DFT results

Within r2SCAN, V$_\text{O}$–S$_\text{O}$ in m-hafnium oxide (q = -2, 3-fold coordinated O site, host O–Hf bond lengths 2.04–2.14 Å) is found to have a Bader charge on a single O atom at 3.9 Å from the defect centre of -1.31 e, a Bader charge on a single Hf atom at 4.2 Å from the defect centre of 2.55 e, a Bader charge on a single O atom at 4.2 Å from the defect centre of -1.31 e and a Bader charge on a single Hf atom at 4.4 Å from the defect centre of 2.63 e.